DFT results

1. Ti$_2$VRuN$_4$ (P-6m2): PBEsol calculated band gap 0.0 eV
2. Sr$_2$Cu$_2$Al (R-3m), biaxially strained by -1.2% in the (0001) plane: PBEsol calculated band gap 0.0 eV